Simulation summary

Calculations on LaNaO$_6$Zr$_2$ (space group #123) with revTPSS (remark: doubtful: it includes the strain energy of another functional's geometry) yield a heat of formation of -3.18 eV per atom.
With BEEF-vdW, we obtain for PdTaTe$_4$ (space group #8) (remark: doubtful: it includes the strain energy of another functional's geometry) a heat of formation of -0.24 eV per atom.
With r2SCAN+rVV10, we obtain for Pb4SnS3Te2 (space group R3m) a heat of formation of -0.56 eV per atom.
Calculations on AlCa$_2$Sn$_3$Zn$_4$ (space group #21) with SG4 yield a heat of formation of -0.30 eV per atom.
Calculations on CuPt (space group #221) with RPA@r2SCAN yield a heat of formation of -0.10 eV per atom.
With rSCAN, we obtain for CdCl$_{12}$Cs$_4$In$_2$ (space group #166) (remark: doubtful: it includes the strain energy of another functional's geometry) a heat of formation of -1.81 eV per atom.
With LAK, we obtain for Al2B3N3P2 (space group R3m) (remark: doubtful: it includes the strain energy of another functional's geometry) a heat of formation of -0.37 eV per atom.
Calculations on Au3Ag4Cu2Bi3 (space group P3m1) with GGA-PBEsol yield a heat of formation of 0.22 eV per atom.
With PET-OMat-S (machine-learned potential), we obtain for AuPbSb (space group #216) a heat of formation of -0.08 eV per atom.
Calculations on B$_3$InN$_3$P (space group #38) with r²SCAN yield a heat of formation of -0.40 eV per atom.
With MS-B86bl, we obtain for Cu$_3$MgNi$_3$Sc$_5$ (space group #44) (remark: doubtful: it includes the strain energy of another functional's geometry) a heat of formation of -0.33 eV per atom.
Calculations on Sc4TeSe5 (space group C2) with r²SCAN yield a heat of formation of -1.83 eV per atom.
Calculations on Mg$_3$Nb$_2$S$_8$ (space group #12) with HSE yield a heat of formation of -1.11 eV per atom.
Calculations on Hg$_3$Pb$_2$S$_6$Sn (space group #156) with HSE yield a heat of formation of -0.24 eV per atom.
Calculations on Al$_5$As$_5$InP (space group #25) with SevenNet-l3i5+D3(BJ) (machine-learned potential) yield a heat of formation of -0.41 eV per atom.
Calculations on NbSn$_2$Te$_6$ (space group #12) with MACE-MPA-0 (machine-learned potential) (remark: doubtful: it includes the strain energy of another functional's geometry) yield a heat of formation of -0.21 eV per atom.
In experiments on Ca2SiO4 (phase not stated), the formation enthalpy is -2315.2 kJ/mol (298 K). Calculations on dicalcium silicate (space group #11) with MACE-MPA-0+D3(BJ) (machine-learned potential) yield a heat of formation of -3.24 eV per atom.
With PET-OMat-S (machine-learned potential), we obtain for WCo6 (space group I4/mmm) a heat of formation of 0.09 eV per atom.
With PET-OMat-S (machine-learned potential), we obtain for Ir$_4$Pt$_3$ (space group #44) a heat of formation of 0.05 eV per atom.
Calculations on NbWS4 (space group R3m) with HSE06+D3(BJ) (remark: doubtful: it includes the strain energy of another functional's geometry) yield a heat of formation of -1.09 eV per atom.
With GGA-PBEsol, we obtain for MnSb$_2$Sc (space group #164) a heat of formation of -0.44 eV per atom.
Calculations on MoSi$_4$W$_2$Zr (space group #12) with MACE-MPA-0 (machine-learned potential) (remark: doubtful: it relaxed to a cell whose proportions differ from the given one's by over 8%) yield a heat of formation of -0.05 eV per atom.
Calculations on LuBiAl2O6 (space group P4/mmm) with r²SCAN yield a heat of formation of -2.79 eV per atom.
Calculations on As$_4$HgMgSn$_2$ (space group #82) with GAM yield a heat of formation of -0.01 eV per atom.
With MS0, we obtain for Au3PO4 (space group P-43m) a heat of formation of -0.48 eV per atom.
With r²SCAN, we obtain for CN$_5$Si$_3$Ti$_3$ (space group #156) a heat of formation of -1.00 eV per atom.
Calculations on F$_6$HfMg (space group #163) with r²SCAN (remark: doubtful: two programs disagree under PBEsol) yield a heat of formation of -4.05 eV per atom.
With PET-OMat-S (machine-learned potential), we obtain for Mg3LuTe4 (space group Cmmm) a heat of formation of -0.89 eV per atom.
With GGA-PBEsol, we obtain for PtV$_5$ (space group #12) a heat of formation of -0.30 eV per atom.
With HSE06+D3(BJ), we obtain for S$_5$TeW$_2$Zr (space group #156) (remark: doubtful: it includes the strain energy of another functional's geometry) a heat of formation of -0.97 eV per atom.
Calculations on Nb$_2$Pt$_2$Se$_5$Te$_3$ (space group #156) with optB88-vdW (remark: doubtful: it includes the strain energy of another functional's geometry) yield a heat of formation of -0.44 eV per atom.
With HSE, we obtain for CSi$_3$Sn$_4$ (space group #38) (remark: doubtful: it includes the strain energy of another functional's geometry) a heat of formation of 0.42 eV per atom.